DFT results

Within PBEsol at r2SCAN's lattice, the Si–Li complex (Si$_{\mathrm{Hf}}$–Li$_{\mathrm{i}}$) in baddeleyite-type HfO$_2$ (charge state -1, C1 symmetry) is found to have an interatomic distance d_Si–O from the defect Si, averaged over 2 adjacent O atoms of 1.720 Å and an interatomic distance d_Li–O from the defect Li, averaged over 2 adjacent O atoms of 1.939 Å.

Within RPBE at r2SCAN's lattice, the Si–vacancy complex (Si$_{\mathrm{Hf}}$–V$_{\mathrm{Zr}}$) in monoclinic ordered Hf$_{0.5}$Zr$_{0.5}$O$_2$ (Pc) (C1-symmetric defect in the -4 charge state, polar orthorhombic host with alternating hafnium and zirconium (001) planes) is found to have an interatomic distance d_Si–O from the defect Si, averaged over 2 adjacent O atoms of 1.616 Å.